{"compound": "HfSiO4", "space_group": "I41/amd", "system": "La on Hf's site next to a vacancy of O, charge +2, spin 1/2, about C1 symmetry, nucleus: O with 1 Si at 1.65 Å and 2 Hf at 2.10 to 2.88 Å, with the most spin", "method": "PBEsol on HSE06 geometries", "remark": "the defect's images may have set the spin's place", "Fermi contact hyperfine coupling a_iso of ¹⁷O [MHz]": -29.6, "anisotropic ¹⁷O hyperfine coupling constant b (A∥ = a + 2b) [MHz]": -69.2, "C_Q(¹⁷O) [MHz]": -6.38, "Voronoi spin population of the atom [electrons]": 0.435}
{"compound": "α-Al2O3", "space_group": "R-3c", "system": "Ca on Al's site next to N on O's site, charge -1, spin 1/2, about C1 symmetry, nucleus: O with 4 Al at 1.85 to 1.99 Å, 2.59 Å from the atom with the most spin", "method": "r2SCAN on HSE06 geometries", "remark": "in a test radical the isotropic part was over 25% off the all-electron value", "Fermi contact hyperfine coupling a_iso of ¹⁷O [MHz]": -15.5, "anisotropic ¹⁷O hyperfine coupling constant b (A∥ = a + 2b) [MHz]": -7.83}
{"compound": "monoclinic gallium(III) oxide", "system": "substitutional C on the O site neighboring substitutional Ge on the Ga site, charge 0, spin 1/2, on the Ga site with 4 O at a mean 1.84 Å and the O site with 3 Ga at a mean 1.87 Å, about C1 symmetry, nucleus: O with 1 Ge at 1.79 Å and 2 Ga at 1.98 to 2.03 Å, 2.97 Å from the atom with the most spin", "method": "DD-PBE0 on HSE06 geometries", "Fermi contact hyperfine coupling a_iso of ¹⁷O [MHz]": -8.09, "anisotropic ¹⁷O hyperfine coupling constant b (A∥ = a + 2b) [MHz]": -3.29, "Voronoi spin population of the atom [electrons]": 0.018}
{"compound": "m-hafnia", "system": "substitutional S on the O site neighboring substitutional Ti on the Hf site, charge -1, spin 1/2, on the O site with 3 Hf at a mean 2.08 Å, about C1 symmetry, nucleus: O with 1 Ti at 1.91 Å and 2 Hf at 2.03 to 2.12 Å, 1.91 Å from the atom with the most spin", "method": "r2SCAN on HSE06 geometries", "remark": "in a test radical the isotropic part was over 25% off the all-electron value", "Fermi contact hyperfine coupling a_iso of ¹⁷O [MHz]": 5.82, "anisotropic ¹⁷O hyperfine coupling constant b (A∥ = a + 2b) [MHz]": 0.30}
{"compound": "cassiterite (tin dioxide)", "system": "substitutional Sc on the Sn site, charge 0, spin 1/2, about Cs symmetry, nucleus: O with 2 Sn at 2.16 to 2.18 Å and 1 Sc at 2.26 Å, with the most spin", "method": "DD-PBE0 on HSE06 geometries", "Fermi contact hyperfine coupling a_iso of ¹⁷O [MHz]": -50.0, "anisotropic ¹⁷O hyperfine coupling constant b (A∥ = a + 2b) [MHz]": -129, "C_Q(¹⁷O) [MHz]": -13.7, "Voronoi spin population of the atom [electrons]": 0.882}
{"compound": "cubic yttria", "system": "substitutional Ge on the Y site neighboring substitutional N on the O site, charge +1, spin 1/2, on the Y site with 6 O at a mean 2.28 Å, about C1 symmetry, nucleus: O with 4 Y at 2.25 to 2.32 Å, 3.12 Å from the atom with the most spin", "method": "r2SCAN on HSE06 geometries", "remark": "in a test radical the isotropic part was over 25% off the all-electron value", "Fermi contact hyperfine coupling a_iso of ¹⁷O [MHz]": -2.25, "anisotropic ¹⁷O hyperfine coupling constant b (A∥ = a + 2b) [MHz]": -1.98}
{"compound": "alpha-quartz silica", "space_group": "P3221, No. 154", "system": "substitutional Mg on the Si site neighboring substitutional S on the O site, charge -1, spin 1/2, about C1 symmetry, nucleus: O with 2 Si at 1.61 Å, 3.08 Å from the atom with the most spin", "method": "PBEsol on HSE06 geometries", "Fermi contact hyperfine coupling a_iso of ¹⁷O [MHz]": -1.92, "anisotropic ¹⁷O hyperfine coupling constant b (A∥ = a + 2b) [MHz]": -2.02, "C_Q(¹⁷O) [MHz]": -4.81, "Voronoi spin population of the atom [electrons]": 0.013}
{"compound": "monoclinic ZrO2", "space_group": "P21/c", "system": "Os on Zr's site, charge -3, spin 1/2, about C1 symmetry, nucleus: O with 1 Os at 1.97 Å and 2 Zr at 2.00 to 2.12 Å, 1.97 Å from the atom with the most spin", "method": "DD-PBE0 on HSE06 geometries", "remark": "this charge is never the stable one", "Fermi contact hyperfine coupling a_iso of ¹⁷O [MHz]": -2.36, "anisotropic ¹⁷O hyperfine coupling constant b (A∥ = a + 2b) [MHz]": -10.2, "C_Q(¹⁷O) [MHz]": -2.28, "Voronoi spin population of the atom [electrons]": 0.073}
{"compound": "magnesium oxide (MgO)", "space_group": "Fm-3m, No. 225", "system": "substitutional N on the O site neighboring a vacancy on the Mg sublattice, charge -1, spin 1, about C2v symmetry, nucleus: O with 6 Mg at 2.10 to 2.11 Å, 5.93 Å from the atom with the most spin, mean of 2 alike", "method": "r2SCAN on HSE06 geometries", "remark": "in a test radical the isotropic part was over 25% off the all-electron value", "Fermi contact hyperfine coupling a_iso of ¹⁷O [MHz]": -0.34, "anisotropic ¹⁷O hyperfine coupling constant b (A∥ = a + 2b) [MHz]": -0.28}
{"compound": "HZO (HfZrO4)", "space_group": "Pc, No. 7", "system": "substitutional Y on the Hf site, polar orthorhombic phase, Hf and Zr in alternate (001) planes, charge 0, spin 1/2, about C1 symmetry, nucleus: O with 1 Hf at 2.02 Å, 1 Zr at 2.14 Å and 1 Y at 2.43 Å, 2.36 Å from the atom with the most spin", "method": "DD-PBE0 on HSE06 geometries", "remark": "a lower, rearranged state exists; the defect's images may have set the spin's place", "Fermi contact hyperfine coupling a_iso of ¹⁷O [MHz]": -35.4, "anisotropic ¹⁷O hyperfine coupling constant b (A∥ = a + 2b) [MHz]": -53.4, "C_Q(¹⁷O) [MHz]": -5.40, "Voronoi spin population of the atom [electrons]": 0.332}
{"compound": "rutile germania", "system": "substitutional Y on the Ge site, charge 0, spin 1/2, about Cs symmetry, nucleus: O with 2 Ge at 1.93 to 1.96 Å and 1 Y at 2.30 Å, with the most spin", "method": "r2SCAN on HSE06 geometries", "remark": "in a test radical the isotropic part was over 25% off the all-electron value", "Fermi contact hyperfine coupling a_iso of ¹⁷O [MHz]": -58.3, "anisotropic ¹⁷O hyperfine coupling constant b (A∥ = a + 2b) [MHz]": -75.7}
{"compound": "IGZO (InGaZnO4)", "space_group": "P2/m, No. 10", "system": "substitutional Rh on the Ga site, Ga and Zn ordered in rows, charge 0, spin 1, about Cs symmetry, nucleus: O with 2 Zn at 1.96 to 1.97 Å, 1 Rh at 2.02 Å and 1 Ga at 2.08 Å, 2.02 Å from the atom with the most spin", "method": "DD-PBE0 on HSE06 geometries", "Fermi contact hyperfine coupling a_iso of ¹⁷O [MHz]": -29.6, "anisotropic ¹⁷O hyperfine coupling constant b (A∥ = a + 2b) [MHz]": 7.79, "C_Q(¹⁷O) [MHz]": -2.90, "Voronoi spin population of the atom [electrons]": 0.187}